Simulation summary

formula & space group & system & method & remark & result \\
\hline
TiGaSi & Cmcm & +0.8% [010] uniaxial strain & DFT-r2SCAN & - & density of electronic states g(E) within roughly 0.2 eV on either side of the Fermi level 0.492 states/eV per atom; energy relative to the unstrained structure 0.476 meV atom⁻¹; stress along the uniaxial loading direction (positive for tension) 1.184 GPa \\
In$_{3}$Ga$_{2}$N$_{4}$As & R3m & +2.25% [0001] uniaxial strain & HISS & - & density of electronic states g(E) within roughly 0.2 eV on either side of the Fermi level 0.053 states/eV per atom; energy relative to the unstrained structure 5.314 meV atom⁻¹; stress along the uniaxial loading direction (positive for tension) 4.821 GPa \\
TiVSi & P4/nmm & +2% [100] uniaxial strain & WC & - & density of electronic states g(E) within roughly 0.2 eV on either side of the Fermi level 0.535 states/eV per atom \\
ZnNiSb2 & P-3m1 & on the lattice of AuNiSb2 & DFT-PBEsol & - & density of electronic states g(E) within roughly 0.2 eV on either side of the Fermi level 0.411 states/eV per atom; Fermi-surface average of v$_{F}$ 6.379 10⁵ m/s; direction-averaged Drude plasma frequency 5.316 eV; ω$_{p}$ (basal plane) 5.408 eV; ħω_p,c 5.127 eV; orientation-averaged ρλ product 13.54 10⁻¹⁶ Ω m² \\
Ir$_{2}$CdAl & P4/mmm & lattice parameters set to Ir$_{2}$ZnAl values & HSE03 & - & density of electronic states g(E) within roughly 0.2 eV on either side of the Fermi level 0.203 states/eV per atom \\
TiWGe & P$\bar{6}$2m & - & LDA (VWN) & - & density of electronic states g(E) within roughly 0.2 eV on either side of the Fermi level 0.865 states/eV per atom \\
BaSrAuGa & R3m & - & HSEsol & - & density of electronic states g(E) within roughly 0.2 eV on either side of the Fermi level 0.621 states/eV per atom; Fermi-surface average of v$_{F}$ 3.226 10⁵ m/s \\
Ti$_{4}$WIr$_{3}$ & I4/mmm & - & OFR2 & - & density of electronic states g(E) within roughly 0.2 eV on either side of the Fermi level 0.545 states/eV per atom \\
WHfNbO6 & P312 & - & DFT-r2SCAN & - & density of electronic states g(E) within roughly 0.2 eV on either side of the Fermi level 0.795 states/eV per atom \\
HfCrAg & P4/nmm & - & DFT-PBEsol & - & density of electronic states g(E) within roughly 0.2 eV on either side of the Fermi level 0.667 states/eV per atom; Voigt–Reuss–Hill shear modulus 48.53 GPa; Young's modulus (Voigt–Reuss–Hill average) 131.1 GPa; elastic tensor component C$_{11}$ 257.9 GPa; elastic tensor component C$_{12}$ 84.08 GPa; elastic tensor component C$_{13}$ 105.0 GPa \\
BaScO3 & Pm-3m & - & DFT-PBEsol & - & density of electronic states g(E) within roughly 0.2 eV on either side of the Fermi level 1.077 states/eV per atom; direction-averaged Drude plasma frequency 2.874 eV; orientation-averaged ρλ product 12.68 10⁻¹⁶ Ω m² \\
PdAuO$_{2}$ & C2/m & - & DFT-PBEsol & - & density of electronic states g(E) within roughly 0.2 eV on either side of the Fermi level 0.296 states/eV per atom \\
ErAuCu$_{4}$ & F$\bar{4}$3m & (001)-plane biaxial strain: +1.2% & DFT-HSE06 & - & density of electronic states g(E) within roughly 0.2 eV on either side of the Fermi level 0.406 states/eV per atom; spin polarization P close to the Fermi level -20.10 %; maximum spin magnetic moment on a single atom 3.073 μ_B \\
HfMo$_{2}$N$_{2}$ & Immm & - & DFT-r2SCAN & - & density of electronic states g(E) within roughly 0.2 eV on either side of the Fermi level 0.438 states/eV per atom; direction-averaged Drude plasma frequency 4.394 eV; orientation-averaged ρλ product 11.91 10⁻¹⁶ Ω m² \\
LiAgCu & P3m1 & lattice parameters set to PdAgCu values & rMS-RPBEl & - & density of electronic states g(E) within roughly 0.2 eV on either side of the Fermi level 0.285 states/eV per atom; Fermi-surface average of v$_{F}$ 10.38 10⁵ m/s \\
La$_{3}$ZnN$_{3}$ & P4/mmm & - & r²SCAN+SOC & - & density of electronic states g(E) within roughly 0.2 eV on either side of the Fermi level 0.380 states/eV per atom \\
YZrInGa & F$\bar{4}$3m & - & r²SCAN+D3(BJ) & - & density of electronic states g(E) within roughly 0.2 eV on either side of the Fermi level 1.084 states/eV per atom; Fermi-surface average of v$_{F}$ 3.198 10⁵ m/s \\
VCo$_{2}$Zn & Fm$\bar{3}$m & - & vdW-DF-cx & - & density of electronic states g(E) within roughly 0.2 eV on either side of the Fermi level 0.856 states/eV per atom; Fermi-surface average of v$_{F}$ 1.594 10⁵ m/s; spin polarization P close to the Fermi level 57.86 %; maximum spin magnetic moment on a single atom 0.504 μ_B \\
In2SnSTe2 & P3m1 & - & DFT-PBEsol & - & density of electronic states g(E) within roughly 0.2 eV on either side of the Fermi level 0.472 states/eV per atom \\
niobium(II) sulfide & P$\bar{6}$m2 & - & DFT-HSE06 & - & density of electronic states g(E) within roughly 0.2 eV on either side of the Fermi level 0.523 states/eV per atom; Fermi-surface average of v$_{F}$ 6.665 10⁵ m/s; energy per atom referenced to the NiAs-type structure 22.08 meV atom⁻¹ \\
SrCaPt2Ga & Imm2 & -1% biaxial strain in the (010) plane & TM & - & density of electronic states g(E) within roughly 0.2 eV on either side of the Fermi level 0.401 states/eV per atom \\
Hf$_{3}$S$_{2}$SeTe$_{3}$ & R3 & (0001)-plane biaxial strain: -3% & optB88-vdW & - & density of electronic states g(E) within roughly 0.2 eV on either side of the Fermi level 0.274 states/eV per atom \\
Mo$_{3}$IrCuAl$_{3}$ & P3m1 & - & DFT-PBEsol & doubtful: the average over energy may be far from the value at the Fermi level itself, and can even change the other way & density of electronic states g(E) within roughly 0.2 eV on either side of the Fermi level 0.544 states/eV per atom \\
GeSi$_{3}$ & Cc & +3% [100] uniaxial strain & MS-B86bl & - & density of electronic states g(E) within roughly 0.2 eV on either side of the Fermi level 0.043 states/eV per atom \\
cubic perovskite BaNbO$_{3}$ & Pm$\bar{3}$m & - & DFT (LDA) & - & density of electronic states g(E) within roughly 0.2 eV on either side of the Fermi level 0.238 states/eV per atom; Voigt–Reuss–Hill shear modulus 98.26 GPa; Young's modulus (Voigt–Reuss–Hill average) 253.2 GPa; elastic tensor component C$_{11}$ 383.0 GPa; elastic tensor component C$_{12}$ 107.9 GPa; elastic tensor component C$_{44}$ 78.23 GPa \\
ZrTaMo$_{2}$ & Fm$\bar{3}$m & - & DFT (LDA) & - & density of electronic states g(E) within roughly 0.2 eV on either side of the Fermi level 1.065 states/eV per atom; Fermi-surface average of v$_{F}$ 5.569 10⁵ m/s \\
Hf$_{2}$SbS & R3m & - & HSE12s+SOC & - & density of electronic states g(E) within roughly 0.2 eV on either side of the Fermi level 0.526 states/eV per atom; Fermi-surface average of v$_{F}$ 5.304 10⁵ m/s \\
V$_{3}$Cr & P4/mmm & - & r²SCAN+SOC & - & density of electronic states g(E) within roughly 0.2 eV on either side of the Fermi level 1.409 states/eV per atom \\
Ta3Nb2CN4 & P-6m2 & - & PBEsol+SOC & - & density of electronic states g(E) within roughly 0.2 eV on either side of the Fermi level 0.320 states/eV per atom \\
TiMo$_{2}$Pt & F$\bar{4}$3m & - & DFT-r2SCAN & - & density of electronic states g(E) within roughly 0.2 eV on either side of the Fermi level 1.373 states/eV per atom; Fermi-surface average of v$_{F}$ 2.542 10⁵ m/s; direction-averaged Drude plasma frequency 4.692 eV; orientation-averaged ρλ product 6.999 10⁻¹⁶ Ω m² \\
Ni3ZnC & Pm-3m & +1.6% biaxial strain in the (001) plane, other dimensions held & DFT-r2SCAN & - & density of electronic states g(E) within roughly 0.2 eV on either side of the Fermi level 0.929 states/eV per atom; energy relative to the unstrained structure 8.101 meV atom⁻¹; half-trace of the in-plane stress tensor (compression negative) 7.396 GPa \\
ZrZnCuIn & F$\bar{4}$3m & - & DFT-PBEsol & - & density of electronic states g(E) within roughly 0.2 eV on either side of the Fermi level 0.363 states/eV per atom; Fermi-surface average of v$_{F}$ 4.585 10⁵ m/s; Voigt–Reuss–Hill shear modulus 39.09 GPa; Young's modulus (Voigt–Reuss–Hill average) 105.5 GPa; elastic tensor component C$_{11}$ 150.3 GPa; elastic tensor component C$_{12}$ 99.28 GPa \\